formula; space group; case; theory; electronic density of states near the Fermi level (within about 0.4 eV) [states/eV per atom]
Ba2LaCu3O7; P4mm; C substituting for O (site 3 of 4), 1 in 28; r2SCAN+D4; 0.388
Ba3Ga2Si2; Immm, no. 71; neutral interstitial argon atom, 35 atoms/cell; GGA-PBEsol; 0.485
Ni3Sb; I4/mmm, no. 139; neutral nickel vacancy (site 2 of 3), 32 atoms/cell; LDA; 0.844
LaHfRh2; P4/mmm, no. 123; neutral rhodium vacancy, 32 atoms/cell; HSE06; 0.642